We ran rev-vdW-DF2//r²SCAN+rVV10 on the etch step (*Si)2(*SiF)SiF → the surface without it + SiF2(g) (SiF2 leaving, with its neighbour's F; biaxially strained by +2%) on Si(100)-(2×1):F with one F per dimer atom (simulation cell of 1.23 nm²) (remark: r2SCAN+rVV10 missed its lab check on desorption; for the first to leave a perfect terrace) and found that its ΔE_rxn (to separated products) is 4.62 eV and its E_des of the gaseous product is 0.37 eV.